First-principles data

Ru (-1% equibiaxial strain in (0001)) was studied in EAM (force field), where its energy difference ΔE with respect to the unstrained lattice equals 6.239 meV per atom and its mean biaxial stress (tension positive) equals -7.767 GPa.

Within PBE, Mg2HgZnO4 (P4mm, tetragonal) (+1.2% shear, axes [110] and [001]) is found to have a mean NN distance of 2.069 Å, a minimum first-shell coordination distance d_min of Mg of 2.009 Å and a d_max from Mg to its first coordination shell of 2.146 Å.

Within PET-OMat-S (machine-learned potential), HfWO5 (Pmn21) (+2% biaxial strain in the (010) plane, other dimensions held) is found to have an energy difference ΔE with respect to the unstrained lattice of 13.78 meV per atom and a mean biaxial stress (tension positive) of 7.122 GPa.

Within PBE, MoPtSe4 (Cmmm, orthorhombic) is found to have a magnetic moment per atom of 0.12 μB/atom.